Calculated properties

At the rev-vdW-DF2 level, HfH(NH)F(a) → HfH(NH)(a) + F(a) on HfN(100)-Hf/N shows a d(Hf–F) at the transition state for the bond being cleaved of 3.61 Å, a transition-state imaginary-mode wavenumber with immobile slab atoms, sign dropped of 96 cm⁻¹, a q_Bader(ads) at the TS of -1.28 e and a zero-point energy correction to the forward activation energy of -0.04 eV.